1. H2CoO2, sheet, spins up-up-down: PBEsol height between the outermost atoms 4.089 Å
2. InC12, 2D form: r2SCAN (remark: doubtful) height between the outermost atoms 6.705 Å, mean distance from the In site to its 12 nearest neighbours 3.640 Å